Simulation summary

Q: What does optB88-vdW//rev-vdW-DF2 give for H₂* + Cl* → HCl* + H* on Rh(111) predosed to 4.0 Cl per nm² (1.01 nm² cell) (remark: the same calculation in rev-vdW-DF2 missed its lab check on clean surfaces' barriers; an adsorbed state may be short-lived; a stray imaginary mode, so a lower structure may lie near; DFT didn't follow the whole path; the top lies below the separated reactants or products)?
A: The reverse activation barrier from the separately adsorbed products is -0.33 eV.

Q: What does a mean-field microkinetic model on r²SCAN+rVV10//rev-vdW-DF2 (worse than guessing on published processes) give for thermal ALD of TiAl on Al-terminated γ-TiAl(110) from Ti(CH3CH(CH3)O)4, then Al(CH3CH(CH2)CH3)3 (doses: 10 Pa for 2 s then 100 Pa for 10 s, with 5 s purges) (remark: this model missed its lab check; the model has no sink for the precursor's carbon, so any that stays limits growth; saturation is unsure, as dense layers rebuild the surface; the slab's lower magnetic state isn't used; no growth of TiAl, with solid TiC favoured; that may be false, as this functional puts deposition too far uphill; the co-reactant alone keeps depositing its own metal; not yet steady)?
A: The net Al growth per cycle (200 °C) is 0.080 atoms/nm², the net Ti growth per cycle (200 °C) is 0.079 atoms/nm², the net Al growth per cycle (400 °C) is 0.030 atoms/nm² and the net Ti growth per cycle (400 °C) is 0.00 atoms/nm².

Q: What does LAK on r²SCAN geometries give for a Ga atom (neighbours O at 1.94, 1.96, 1.99 and 1.99 Å; H at 1.60 Å; nearest metal Ga at 2.96 Å; 1.6 Å from the defect) at interstitial H (charge -1; as H on metal; nearest metals Ga at 1.6 Å, In at 2.5 Å, Ga at 3.0 Å, Ga at 3.2 Å and Ga at 3.5 Å) in a-InGaO (In:Ga = 1:5) (remark: such values missed their lab check; a learned potential made the glass; usually not the lowest form at this charge; the sign means little, as η is near 1)?
A: The quadrupole coupling C_Q of ⁷¹Ga is -28.5 MHz and the field-gradient asymmetry η is 1.

Task: estimate the PBEsol ΔSCF on r²SCAN+rVV10 geometries result for a C atom (in a molecule with no bond to the surface; bonded to H and 2 O) of intact adsorbed HCOOH on α-cristobalite SiO2(101) with 2.4 OSiMe3 and 2.4 OH per nm² (coverage 0.61 per nm²) (remark: not checked against measurements; one of several forms of this termination; at best metastable, as a reacted form is lower; less sure, as electrons probably drifted into a level that the hole pulls down).
Answer: core-level C 1s binding-energy shift (relative to C bonded to H and 2 O in gaseous HCOOH) -1.42 eV

Task: estimate the DFT-LDA result for Ruddlesden-Popper Sr4Ti3O10 with 1 Sn for Ti in 2 formula units (stress-free, space group C2/m, the ideal Ruddlesden-Popper cell's axes a ≤ b) (remark: the same calculation in PBEsol on the r2SCAN+rVV10 structure missed its lab check).
Answer: optical permittivity along a 5.36, optical permittivity along b 5.36 and optical permittivity along c 5.21

Q: What does r²SCAN + T-matrix and Boltzmann transport give for Co at the In position (Co_In) in ZnInGaO₄ (R3m, rhombohedral) (ordered model, neutral, 1e20 defects/cm³, averaged over directions) (remark: this method missed its lab check; the real, disordered material conducts heat much less well)?
A: The lattice thermal conductivity at 300 K (free paths limited by boundaries to 20 nm) is 5.37 W/(m K), the lattice thermal conductivity at 300 K (free paths limited by boundaries to 100 nm) is 9.52 W/(m K) and the lattice thermal conductivity at 300 K (free paths limited by boundaries to 1000 nm) is 16.2 W/(m K).

Task: estimate the B3LYP-D4/C-PCM result for the fifth intermediate in the aqueous cleavage of the Si-N bond of SiF3-NHSiH3 (a cluster model of silicon nitride) by NH2OH (by its O) (3 further explicit waters, etchant at 1 mol/L, associative path; at this point: adduct).
Answer: Si-N distance (bond to the leaving group) 1.985 Å

Task: estimate the optB88-vdW//r²SCAN+rVV10 result for the reaction HfCp(NMe2)3 → C11H22HfN3* + H* (by C-H scission; HfCp(NMe2)3 = (cyclopentadienyl)tris(dimethylamido)hafnium) at a full inhibitor layer of trimethylamine (bound by NMe3 → C3H8N* + ½ H2; 3.4 per nm²) on clean W(110) (1.48 nm² cell) (remark: not checked against measurements; the inhibitors move aside, over an unknown barrier).
Answer: transition-state energy (relative to the separated reactants) 0.84 eV, activation barrier (from the adsorbed state) 1.71 eV and shift of the transition-state energy by the inhibitor (inhibited less uninhibited surface, each at its best site) 3.36 eV

Task: estimate the scalar-relativistic MP2 result for the He + Ga system (two neutral atoms in free space) (lowest electronic state found, relative to the separate atoms) (remark: not checked against measurements).
Answer: interaction energy (1.3 Å apart) 4.039 eV, interaction energy (1.4 Å apart) 2.881 eV, interaction energy (1.5 Å apart) 2.094 eV, interaction energy (1.6 Å apart) 1.542 eV, interaction energy (1.8 Å apart) 0.847 eV and interaction energy (2 Å apart) 0.460 eV

Task: estimate the B3LYP-D4/C-PCM result for the second transition state in the aqueous cleavage of the Si-N bond of Si(OSiH3)(NH2)2-NHSiH3 (a cluster model of silicon oxynitride) by HF (3 further explicit waters, etchant at 1 mol/L, associative path; at this point: Si-O forms and 2 H transfers).
Answer: Si-N distance (bond to the leaving group) 1.714 Å, magnitude of the imaginary frequency 64 cm-1, Si-O distance (forming bond) 3.071 Å and angle between the forming bond and the bond to the leaving group 171 degrees

Task: estimate the r2SCAN meta-GGA result for wurtzite AlN co-doped with Ga (16.7% of cation sites) and La (16.7% of cation sites) (stress-free, one quasi-random Al32Ga8La8N48 cell, single domain) (remark: not checked against measurements).
Answer: piezoelectric constant e33 1.11 C/m², piezoelectric constant e31 -0.51 C/m², piezoelectric constant e15 -0.50 C/m² and piezoelectric constant e31,f of a clamped film -0.87 C/m²

Task: estimate the r²SCAN-D4//ωB97X-D3(BJ) result for gaseous GaCl2I (name: dichloroiodogallium) (remark: not checked against measurements; probably a little low, as the bonds to iodine come out too short).
Answer: vertical electron affinity 0.73 eV and anion vertical detachment energy 3.17 eV

Task: estimate the r²SCAN+rVV10//rev-vdW-DF2 result for AlClI₃/RhAl(110) with mixed Al/Rh termination (remark: the same calculation in rev-vdW-DF2 missed its lab check; some starts fell apart, so it may be short-lived).
Answer: formation energy (against Al(s), HCl(g), HI(g) and H2(g)) -7.19 eV

Task: estimate the binary-encounter-Bethe (BEB) theory on Hartree-Fock orbitals with an ωB97M-V threshold result for gaseous RuF(CO) (name: carbonylfluororuthenium) (remark: not checked against measurements; its ionization threshold is unsure; Hartree-Fock's electronic state may differ from DFT's).
Answer: peak total electron-impact ionization cross section 8.54 Å² and electron energy at the peak of the ionization cross section 96 eV

Task: estimate the detailed balance with unit sticking on RPBE//rev-vdW-DF2 result for MoF₆ adsorbed on Si-terminated t-MoSi₂(112) (remark: the same calculation in rev-vdW-DF2 missed its lab check on binding energies).
Answer: log10 of the desorption rate constant in s⁻¹ (200 °C) -4.9, log10 of the desorption rate constant in s⁻¹ (300 °C) -1.5 and log10 of the desorption rate constant in s⁻¹ (400 °C) 0.8

Q: What does HSE06 hybrid DFT give for a Hf atom (bonded to 8 O at 2.07 to 2.44 Å; 1.1 Å into the orthorhombic HfO2 from the interface) in a stack of orthorhombic HfO2(100) on amorphous SiO2 (remark: one small model of the interface)?
A: The intrinsic-atomic-orbital (IAO) charge of Hf (ground state) is 1.64 e.

Task: estimate the harmonic transition-state theory on r²SCAN+rVV10//rev-vdW-DF2 result for the reaction SiCl* + H* → HCl* + Si* on Mo(111) (remark: the same calculation in rev-vdW-DF2 missed its lab check on barriers; probably too high; only an estimate, as no saddle converged; a reactant or product has no intact minimum).
Answer: log10 of the forward rate constant in s⁻¹ (200 °C, per site at unit coverages) -1.5, log10 of the forward rate constant in s⁻¹ (300 °C, per site at unit coverages) 1.3 and log10 of the forward rate constant in s⁻¹ (400 °C, per site at unit coverages) 3.3

Q: What does HSE06 on r²SCAN+rVV10 geometries give for layered hexagonal (held flat) GaN with Be on 16.7% of the cation sites and Sn on 16.7% of the cation sites (stress-free, one quasi-random Ga32Be8Sn8N48 cell) (remark: not checked against measurements)?
A: The highest filled level relative to the wurtzite phase's (aligned at the anions) is 0.74 eV and the lowest empty level relative to the wurtzite phase's (aligned at the anions) is -0.01 eV.

Q: What does r2SCAN meta-GGA give for an O atom (bonded to 2 In and 1 Zn; to 2 In and 2 Zn without the defect; 2.23 Å from the defect) at an O vacancy (charge +2; the missing O was bonded to 2 In and 2 Zn; nearest metals Zn at 1.8 Å, Zn at 2.4 Å, In at 2.6 Å, Zn at 2.6 Å and In at 2.7 Å) in a-InZnO (In:Zn = 1:3) (remark: not checked against measurements; a learned potential made the glass; without the cell's charged background, about 0.2 eV higher per unit of positive charge; with the core hole its sign may differ)?
A: The initial-state O 1s binding-energy shift (relative to its element's mean in the defect-free film) is -0.06 eV and the initial-state O 1s binding-energy shift (relative to the same atom without the defect) is -0.15 eV.

Q: What does r2SCAN meta-GGA give for the polar Pca2₁ phase of Hf₀.₅Zr₀.₅O₂ with 6.25 cat.% Ba and compensating vacancies on 3.12% of O sites ((001) film at +2% biaxial strain, one quasi-random Hf15Zr15Ba2O62 cell, single domain, axis 1 the long one and 3 along the polarization as counted from fluorite) (remark: not checked against measurements)?
A: The elastic constant C11 is 164 GPa, the elastic constant C22 is 284 GPa, the elastic constant C33 is 306 GPa, the elastic constant C23 is 80 GPa, the elastic constant C13 is 41 GPa and the elastic constant C12 is 27 GPa.

Task: estimate the optB88-vdW//rev-vdW-DF2 result for CH₃N(CH₂)CH₂CH₂N(CH₃)CH₃ ligand detachment from Co(CH₃N(CH₂)CH₂CH₂N(CH₃)CH₃)Cl₂* to give CoCl₂* and CH₃N(CH₂)CH₂CH₂N(CH₃)CH₃* on the Al/Co termination of CoAl(110) (remark: this method puts whole depositions too far uphill).
Answer: reaction energy (each species adsorbed separately) -0.01 eV

Q: What does optB88-vdW//rev-vdW-DF2 give for MoN(CO)₂_ads → MoN(CO)_ads + CO_ads on Mo₂N(001) (β phase, Mo/N surface termination) (remark: the same calculation in rev-vdW-DF2 missed its lab check; the barrier may be far too high, as the path may not begin at the reactant's lowest pose; the saddle is mainly another motion than the bond's breaking)?
A: The activation barrier from the adsorbed reactant is 0.67 eV.

Q: What does r²SCAN-D4//ωB97X-D3(BJ) give for the gas-phase dissociative electron attachment e⁻ + Hf(iPr)Cl3 → HfCl3 + iPr⁻ (remark: not checked against measurements)?
A: The thermochemical threshold energy at 0 K is 3.23 eV.

Q: What does B3LYP-D4/C-PCM with no outer waters give for the aqueous [TiF₄(H₂O)₂] complex (octahedral, singlet)?
A: The highest harmonic wavenumber is 3819 cm-1.

Task: estimate the ωB97M-V//ωB97X-D3(BJ) result for gaseous Ga(tBu)2⁻ (anion of: bis(tert-butyl)gallium).
Answer: ground-state spin multiplicity 1

Q: What does r2SCAN meta-GGA give for gadolinium-doped GaN, hexagonal BN-like polymorph with planarity enforced, 33.3% cation-site doping (stress-free, one quasi-random Ga32Gd16N48 cell) (remark: not checked against measurements)?
A: The energy relative to the wurtzite phase is 280.5 meV per formula unit.

Task: estimate the r²SCAN on HSE06 geometries result for B on Si's site in 4H-SiC (P63mc) (4H polytype, charge 0, spin 1/2, on the hexagonal site of Si, about Cs symmetry, nucleus: C with 3 Si at 1.86 Å, with the most spin) (remark: in a test radical the isotropic part was over 25% off the all-electron value).
Answer: isotropic ¹³C hyperfine coupling a 120 MHz and axial ¹³C hyperfine coupling b (A∥ = a + 2b) 51.6 MHz

Q: What does r²SCAN+rVV10 give for the reaction N-H* + SiMe3(NMe2) → N-SiMe3* + HNMe2 (SiMe3(NMe2) = (dimethylamino)trimethylsilane) on aminated monoclinic HfO2(001), with 3.8 bridging NH2 and 3.8 bridging OH per nm² (1.06 nm² cell) (remark: not checked against measurements; the slab has a lower form)?
A: The reaction energy (from the separated reactants to the adsorbed products) is -0.67 eV, the reaction energy (from the separated reactants to the separated products) is -0.28 eV and the desorption energy of the gaseous product is 0.40 eV.

Q: What does DFT (PBEsol) give for HfO₂:La,Ce (P21/c monoclinic), La on 12.5% and Ce on 6.25% of cation sites, compensating vacancies on 3.12% of O sites (stress-free, one quasi-random Hf26La4Ce2O62 cell) (remark: not checked against measurements; the polar phase is strongly distorted)?
A: The energy relative to the polar Pca21 phase is 26.6 meV per formula unit.

Task: estimate the r2SCAN meta-GGA result for an O atom (neighbours Ga at 1.85 Å (which has 4 O), Ga at 1.91 Å (5 O), In at 2.27 Å (6 O)) in amorphous In-Ga-Zn oxide (In:Ga:Zn = 2:2:1) (defect-free, quenched sample 5) (remark: not checked against measurements; a learned potential made the glass).
Answer: initial-state O 1s binding-energy shift (relative to its element's mean in the defect-free film) 0.28 eV

Task: estimate the rev-vdW-DF2 with HSE06 band edges result for Ge at the Al position (Ge_Al) in alpha-AlF₃ (with the pure elements as reservoirs) (remark: not checked against measurements).
Answer: formation energy with Fermi level in mid gap 6.09 eV and most stable charge with Fermi level in mid gap 1 e

Q: What does r²SCAN+rVV10 give for a free-standing TiO₂(001) thin film (rutile, P42/mnm, 10 cation layers) (2×2 cell, with 12 H2O taken up on each face per 84 Å² cell) (remark: not checked against measurements; some molecules are loosely bound and turn easily; sensitive to the arrangement of H)?
A: The magnitude of the difference between its faces' vacuum levels is 0.03 eV.